{"compound": "monoclinic SnH7N3O3", "space_group": "P21/c", "method": "r2SCAN", "remark": "doubtful: it includes the strain energy of another functional's geometry", "formation energy [eV per atom]": -0.16}
{"compound": "monoclinic ordered Cd0.25Zn0.5Hg0.25Se0.75Te0.25", "space_group": "Cm", "system": "50% unlike-species pairs, Cm ordering", "method": "PBEsol", "formation energy [eV per atom]": -0.44}
{"compound": "hexagonal Ti6ZnBi2", "space_group": "P-62m", "method": "AM05", "remark": "doubtful: it includes the strain energy of another functional's geometry", "formation energy [eV per atom]": -0.18}
{"compound": "monoclinic Ca2NbN3", "space_group": "C2/c", "method": "PET-MAD-S 1.6 (machine-learned potential)", "formation energy [eV per atom]": -1.36}
{"compound": "trigonal In8N3As4P", "space_group": "P3m1", "method": "PBEsol", "formation energy [eV per atom]": 0.07}
{"compound": "Mg3WAu12", "space_group": "P4/mmm", "method": "LDA", "remark": "doubtful: it includes the strain energy of another functional's geometry", "formation energy [eV per atom]": -0.11}
{"compound": "orthorhombic YCuS2", "space_group": "Pnma", "method": "r2SCAN", "formation energy [eV per atom]": -1.63}
{"compound": "A15 Ta3Sn", "method": "HSE06", "formation energy [eV per atom]": -0.13}
{"compound": "orthorhombic LaSe5", "space_group": "Cmcm", "method": "rev-vdW-DF2", "formation energy [eV per atom]": -0.69}
{"compound": "CsCuSe", "space_group": "P63/mmc", "method": "PBEsol", "formation energy [eV per atom]": -0.65}
{"compound": "orthorhombic HfZr2N", "space_group": "Cmc21", "method": "r2SCAN", "formation energy [eV per atom]": -1.07}
{"compound": "Co7Ag", "space_group": "Fm-3m", "method": "BEEF-vdW", "formation energy [eV per atom]": 0.24}
{"compound": "tetragonal CrPt4CoP", "space_group": "P4/mmm", "method": "r2SCAN", "formation energy [eV per atom]": -0.34}
{"compound": "tetragonal Mg2ZrCu", "space_group": "P4/mmm", "method": "r2SCAN", "formation energy [eV per atom]": 0.01}
{"compound": "trigonal Gd2CN2O2", "space_group": "P-3m1", "method": "PBEsol", "formation energy [eV per atom]": -2.23}
{"compound": "tetragonal HgCu8", "space_group": "I4/mmm", "method": "PBEsol", "formation energy [eV per atom]": 0.05}